Calculated properties

With rev-vdW-DF2//r²SCAN+rVV10, we obtain for a neutral B atom on Ga's site in GaN(0001) with adsorbed H (75% H coverage of the top-layer atoms, lateral cell area 1.05 nm²) (remark: r2SCAN+rVV10 missed its lab check) a segregation energy from the fifth atomic layer to the top atomic layer (a covered site) (negative if favourable) of -0.41 eV, a segregation energy from the fifth atomic layer to the top atomic layer (a threefold site) (negative if favourable) of -0.97 eV and a segregation energy from the fifth atomic layer to the third atomic layer (negative if favourable) of -0.20 eV. Calculations on a neutral Y atom on Al's site in H-covered AlN(0001)-2×2 with N adatoms (1.00 nm² supercell) with RPBE//r²SCAN+rVV10 (remark: r2SCAN+rVV10 missed its lab check) yield a segregation energy from the fifth atomic layer to the top atomic layer (a covered site) (negative if favourable) of -0.19 eV, a segregation energy from the fifth atomic layer to the top atomic layer (a site that bears an adatom) (negative if favourable) of -2.13 eV and a segregation energy from the fifth atomic layer to the third atomic layer (negative if favourable) of -1.85 eV.